First-principles data

At the an independent-particle absorption spectrum (r2SCAN+rVV10, shifted to HSE06's gap) level, tetragonal Cs2BaBr4 (space group I-42d, #122) (gap: HSE06, wavelength: 589, thickness: 500) shows a Vd of 34.3.
According to an independent-particle absorption spectrum (r2SCAN, shifted to HSE06's gap), scheelite-type NaLaW2O8 (space group I-4, #82) (gap: HSE06, wavelength: 589, thickness: 500) has a Vd of 36.5.
At the an independent-particle absorption spectrum (r2SCAN, shifted to HSE06's gap) level, trigonal BaLa2ThO6 (space group P-3m1, #164) (gap: HSE06, wavelength: 589, thickness: 500) shows a Vd of 37.0.
According to an independent-particle absorption spectrum (r2SCAN+rVV10, shifted to HSE06's gap), monoclinic Li2Sn3O7 (space group C2/m, #12) (gap: HSE06, wavelength: 589, thickness: 500) has a Vd of 37.8.
According to an independent-particle absorption spectrum (r2SCAN, shifted to HSE06's gap), LiAl(SO4)2 (space group P-4) (gap: HSE06, wavelength: 589, thickness: 500) has a Vd of 85.3.
According to an independent-particle absorption spectrum (r2SCAN+rVV10, shifted to HSE06's gap), rhombohedral PbZrO3 (space group R3c, #161) (gap: HSE06, wavelength: 589, thickness: 500) has a Vd of 22.7.
At the an independent-particle absorption spectrum (r2SCAN+U, shifted to HSE06's gap) level, tetragonal Li2CoSiO4 (space group I-42m, #121) (gap: HSE06, wavelength: 589, thickness: 500) shows a Vd of 47.2.
At the an independent-particle absorption spectrum (PBE, shifted to HSE06's gap) level, B-type Tb2O3 (gap: HSE06, wavelength: 589, thickness: 500) shows a Vd of 44.9.
According to an independent-particle absorption spectrum (r2SCAN+rVV10, shifted to HSE06's gap), tetragonal PbICl (space group P4/nmm, #129) (gap: HSE06, wavelength: 589, thickness: 500) has a Vd of 10.6.
At the an independent-particle absorption spectrum (r2SCAN, shifted to HSE06's gap) level, orthorhombic LaBO3 (space group Pnma, #62) (gap: HSE06, wavelength: 589, thickness: 500) shows a Vd of 57.4.
At the an independent-particle absorption spectrum (r2SCAN+rVV10, shifted to G0W0's gap) level, orthorhombic CdSnSeBr2 (space group Cmcm, #63) (gap: G0W0, wavelength: 589, thickness: 500) shows a Vd of 13.7.
According to an independent-particle absorption spectrum (r2SCAN, shifted to HSE06's gap), BiAlO3 (space group Cm) (gap: HSE06, wavelength: 589, thickness: 500) has a Vd of 22.5.